Simulation summary

Q: What does r2SCAN+rVV10 give for tetragonal HgCdTe2 (I-42d, #122)?
A: The mean atomic volume is 34.7 Å³/atom.